Simulation summary

HfH(cyclo[CCHCHCHCH]) adsorbed on Hf/N-terminated HfN(100)
functional: rev-vdW-DF2
shortest interfacial Hf–N bond, adsorbate Hf to surface N: 2.10 angstrom
nearest-neighbour distance from adsorbate Hf to surface Hf: 3.08 angstrom
shortest interfacial C–Hf bond, adsorbate C to surface Hf: 2.27 angstrom
shortest interfacial H–Hf bond, adsorbate H to surface Hf: 2.03 angstrom
longest Hf–C bond in the adsorbed species: 2.59 angstrom
longest carbon-carbon bond length in the adsorbate: 1.45 angstrom